First-principles data

Formula & Space group & Case & Method & Remark & Result \\
\hline
beta-Si3N4 & P63/m & As on N's site, on the N site with 3 Si neighbours at a mean 1.74 Å, net spin 1 μB at charge -3 and 0 μB at charge -4 & DD-r2SCAN & it has rearranged away from the named sites; one charge is never the lowest (negative U); an unsure charge correction; such values missed their lab check & vertical emission energy if radiative (electron capture at charge -3) 0.28 eV; vertical photoionization energy (electron release from charge -4) 2.36 eV; vertical emission energy if radiative (hole capture at charge -4) 4.59 eV; vertical photoionization energy (hole release from charge -3) 6.67 eV \\
monoclinic HfO$_{2}$ & P2$_{1}$/c & substitutional Sr on the Hf site complexed with an interstitial H atom, net spin moment: 1 μB for charge -2, 0 μB for charge -3 & HISS & one charge is never the lowest (negative U); the pair isn't bound at some charges; the host also self-traps holes; such values missed their lab check & vertical emission energy if radiative (hole capture at charge -3) 1.56 eV; vertical photoionization energy (hole release from charge -2) 5.76 eV \\
4H-SiC & - & substitutional Ni on the Si site, hexagonal Si site, spin moment 2 μB in charge state 0 and 3 μB in charge state -1 & DD-r2SCAN & such values missed their lab check & vertical emission energy if radiative (electron capture at charge 0) 2.27 eV; vertical photoionization energy (electron release from charge -1) 2.81 eV; vertical emission energy if radiative (hole capture at charge -1) 0.70 eV; vertical photoionization energy (hole release from charge 0) 1.24 eV \\
α-quartz SiO$_{2}$ & - & substitutional Se on the O site, total spin moment of 2 μB in the +2 charge state and 1 μB in the +1 charge state, with a metastable structure in the +2 charge state & HSE06 & such energies were too low in their lab check & vertical emission energy if radiative (electron capture at charge +2) 5.06 eV; vertical photoionization energy (hole release from charge +2) 2.76 eV \\
wurtzite GaN & P6$_{3}$mc & substitutional Sc on the Ga site complexed with a N vacancy defect, net spin moment: 1 μB for charge +2, 0 μB for charge +1 & DD-r2SCAN & such values missed their lab check & vertical emission energy if radiative (electron capture at charge +2) 2.13 eV; vertical photoionization energy (hole release from charge +2) 1.56 eV \\
monoclinic ZrO$_{2}$ & P2$_{1}$/c & substitutional Hg on the Zr site, total spin moment of 0 μB in the 0 charge state and 1 μB in the -1 charge state, with a metastable structure in the 0 charge state & HSE06 & a lower electronic state was found; one charge is never the lowest (negative U); such energies were too low in their lab check & vertical emission energy if radiative (electron capture at charge 0) 3.18 eV \\
β-Ga$_{2}$O$_{3}$ & - & substitutional C on the O site, O site type: 3 × Ga at mean 1.91 Å, spin polarization 0 μB at q = +2 and 1 μB at q = +1, metastable minimum used for q = +1 & HSE06 & one charge is never the lowest (negative U); such energies were too low in their lab check & vertical emission energy if radiative (electron capture at charge +2) 0.11 eV; vertical photoionization energy (electron release from charge +1) 2.80 eV \\
monoclinic InGaZnO$_{4}$ & P2/m & indium–oxygen divacancy, cation-ordered, In site with 6 O neighbours (mean 2.19 Å) and O site with 3 In + 1 Zn neighbours (mean 2.12 Å), moment 1 μB in charge state +2 and 2 μB in charge state +1, metastable configuration at charge +2 & DD-r2SCAN & may be a broken-symmetry spin state; one charge is never the lowest (negative U); such values missed their lab check & vertical emission energy if radiative (electron capture at charge +2) 2.26 eV; vertical photoionization energy (hole release from charge +2) 1.82 eV \\
monoclinic HfZrO$_{4}$ & Pc & substitutional Mg on the Hf site, total spin moment of 1 μB in the +1 charge state and 0 μB in the 0 charge state, with a metastable structure in the 0 charge state & r2SCAN & the same atoms are lower as another defect; such energies were too low in their lab check & vertical emission energy if radiative (electron capture at charge +1) 3.07 eV \\
diamond-cubic Ge & Fd-3m & S at a substitutional site, net spin moment: 0 μB for charge +2, 1 μB for charge +1 & DD-r2SCAN & such values missed their lab check & vertical emission energy if radiative (electron capture at charge +2) 0.49 eV; vertical photoionization energy (electron release from charge +1) 0.54 eV; vertical emission energy if radiative (hole capture at charge +1) 0.16 eV; vertical photoionization energy (hole release from charge +2) 0.21 eV \\
Si-I & - & interstitial Mn atom, net spin moment: 4 μB for charge +1, 3 μB for charge 0 & HSE06 & such energies were too low in their lab check & vertical emission energy if radiative (electron capture at charge +1) 0.10 eV; vertical photoionization energy (electron release from charge 0) 0.24 eV; vertical emission energy if radiative (hole capture at charge 0) 0.90 eV; vertical photoionization energy (hole release from charge +1) 1.04 eV \\
zinc-blende SiGe & - & Si vacancy defect, ordered alloy, total magnetic moment 1 μB for q = +1 and 0 μB for q = 0 & HISS & the spin is unsure; a lower electronic state was found; such values missed their lab check & vertical emission energy if radiative (electron capture at charge +1) 0.55 eV; vertical photoionization energy (electron release from charge 0) 1.32 eV; vertical photoionization energy (hole release from charge +1) 0.80 eV \\